Simulation summary

PBEsol predicts that the P_{Si} defect (site 3 of 8) in Ge₃Si₄ [R3m] (4.17% P) has an a-axis length of 3.914 Å, a unit-cell parameter c of 66.62 Å, an average distance from the dopant site to its 4 nearest neighbors of 2.356 Å and a ΔV/V (per-atom volumes) of -0.475 %.
PBEsol predicts that the As_{Te} defect in Cd₂SeTe [P3m1] (1 in 9) has an a-axis length of 4.410 Å, a unit-cell parameter c of 7.300 Å, an average distance from the dopant site to its 4 nearest neighbors of 2.572 Å and a ΔV/V (per-atom volumes) of -1.394 %.
PBEsol gives N₅Sc₃Y₂ [R3̄m] an a-axis length of 3.275 Å and a unit-cell parameter c of 40.09 Å.
PBE gives MgO₂Zn [P3m1] an a-axis length of 3.298 Å, a unit-cell parameter c of 5.202 Å, a ρ_calc of 4.125 g/cm³, a ⟨dNN⟩ of 1.995 Å and a shortest interatomic distance d_min of 1.984 Å.
r2SCAN predicts that the Nb_{Ti} defect in LaNaO₆Ti₂ [I4̄2m] (12.5% Nb) has an a-axis length of 5.452 Å, a unit-cell parameter c of 7.855 Å, an average distance from the dopant site to its 6 nearest neighbors of 1.974 Å and a ΔV/V (per-atom volumes) of 1.252 %.
PBEsol gives the N_{O} defect (site 4 of 4) in HfO₄Zr [Pc] (1 in 16) an a-axis length of 5.128 Å, a b lattice parameter of 5.196 Å, a unit-cell parameter c of 5.256 Å, an average distance from the dopant site to its 3 nearest neighbors of 2.125 Å and a ΔV/V (per-atom volumes) of 0.359 %.
PBE+D3(BJ) gives the Pb_{Ga} defect (site 2 of 3) in Ga₃Ge₄Te₄Tl [P1] (1 in 6) an a-axis length of 4.172 Å, a b lattice parameter of 7.176 Å, a unit-cell parameter c of 11.98 Å, an average distance from the dopant site to its 4 nearest neighbors of 2.904 Å and a ΔV/V (per-atom volumes) of 2.454 %.
PBE gives the Sc_{Ca} defect in CaF₂ [I4/mmm] (under +1% of biaxial strain in the (001) plane, 1 in 8) an a-axis length of 3.939 Å, a unit-cell parameter c of 5.427 Å, an average distance from the dopant site to its 8 nearest neighbors of 2.346 Å and a ΔV/V (per-atom volumes) of -1.082 %.
PBE+D3(BJ) predicts that BiBr₂P₂V [Pm] has an a-axis length of 5.758 Å, a b lattice parameter of 3.664 Å and a unit-cell parameter c of 6.771 Å.
r2SCAN predicts that Ba substituting for Sr in Sr2TiFeO6 [Fm-3m] (1 in 8) has an a-axis length of 7.768 Å, an average distance from the dopant site to its 12 nearest neighbors of 2.785 Å and a ΔV/V (per-atom volumes) of 0.997 %.
PBEsol predicts that a (100) film of CaBGeP (about 8 Å thick (on the ordered crystal's own axes)) has an a-axis length of 3.986 Å, a b lattice parameter of 8.966 Å, a ⟨dNN⟩ of 2.186 Å and a thickness d from the bottommost to the topmost atom of 6.332 Å.
PBE gives MgN₂Sn [R3m] an a-axis length of 3.439 Å, a unit-cell parameter c of 16.96 Å, a ρ_calc of 4.903 g/cm³, a ⟨dNN⟩ of 2.065 Å and a mean interatomic distance between tin and its 4 nearest neighbouring atoms of 2.123 Å.